bare, distorted (100) surface of cubic TaN, surface Ta atom (bonded to H and 5 N; 0.5 Å below the adsorbate-free surface's top heavy atom) beside reacted H2S (split into SH (on Ta) and H (on Ta)), at a coverage of 0.65/nm²
functional: PBEsol ΔSCF on r²SCAN+rVV10 geometries
remark: its lab check passed, but had no case like this; the thin slab distorts; the surface is metastable, as it has a lower form; the slab is probably too thin, so it may be 0.4 eV off; other products may be lower
binding energy offset of the tantalum 4f7/2 photoemission peak from the substrate's own peak: -0.29 eV